Calculated properties

At the r2SCAN-L level, Al8Sc3La (P3m1, #156) shows a N(E) within ~0.4 eV of EF of 0.575 states/eV per atom.
According to r²SCAN, SnPdZr (P63/mmc, #194) has a N(E) within ~0.4 eV of EF of 0.615 states/eV per atom.
According to PBEsol, Ni substituting for Au (6-fold site) in Au7ZnIn2Sb2 (Fmmm) (1 in 14) (remark: doubtful: it relaxed to a cell whose proportions differ from the given one's by over 8%) has a N(E) within ~0.4 eV of EF of 0.361 states/eV per atom.
According to LDA, Zn3MgCa2 (P63/mmc, #194) has a N(E) within ~0.4 eV of EF of 0.550 states/eV per atom.
At the HSE06 level, permingeatite (Cu3SbSe4) shows a N(E) within ~0.4 eV of EF of 0.046 states/eV per atom.
At the r2SCAN+rVV10 level, a Re-for-Nb substitution in A15 triniobium aluminide (site fraction 1/24) shows a N(E) within ~0.4 eV of EF of 1.116 states/eV per atom.
According to v2-sregTM, a Pb-for-Al substitution (next to 8 Al and 4 W) in Al5RuW2 (P4/mmm, #123) (site fraction 1/20) has a N(E) within ~0.4 eV of EF of 0.606 states/eV per atom.
According to r2SCAN+D3(BJ)-ATM, a Ta-for-Cu substitution in L12 Cu3Pd (site fraction 1/24) has a N(E) within ~0.4 eV of EF of 0.290 states/eV per atom.